With r2SCAN, we obtain for AlAu4Ti (Cmmm, #65) a Ti 3d projected DOS at the Fermi level (states/eV per Ti atom) of 0.78, an Au 5d projected DOS at the Fermi level (states/eV per Au atom) of 0.042 and an Al 3p projected DOS at the Fermi level (states/eV per Al atom) of 0.10.